| formula | case | method | remark | vertical level above the valence band of monoclinic HfO₂, charge +1 to 0 [eV] | Franck-Condon relaxation energy in charge state 0 after the vertical transition from +1 [eV] | vertical level above the valence band of monoclinic HfO₂, charge 0 to +1 [eV] | Franck-Condon relaxation energy in charge state +1 after the vertical transition from 0 [eV] | mass-weighted distortion ΔQ (+1/0) [amu^½ Å] |
|---|---|---|---|---|---|---|---|---|
| near-interface V_O, monoclinic HfO₂(001) on amorphous SiO₂ | mixed Hf/Si coordination (1 Hf, 1 Si), 0.6 Å inside a-SiO₂ from interface 2 | HSE | one site in one model; a metastable level; this method missed its lab check; includes rebonding | 4.93 | 1.83 | 1.32 | 1.78 | 5.9 |